| Formula | System | Functional | Remark | Molecular adsorption energy (negative if bound) [eV] |
|---|---|---|---|---|
| non-crystalline SiO2 with 4.1 surface OH groups per square nanometer | Mo(CO)6 adsorbed on a full inhibitor layer of butanoic acid (bound by nPrCOOH + OH* → C4H7O2* + H2O; 3.4 per nm²), 1.45 nm² surface unit cell | rev-vdW-DF2//r2SCAN+rVV10 | not checked against measurements; one patch of a glass that a learned potential made; the slab has a lower form | -0.46 |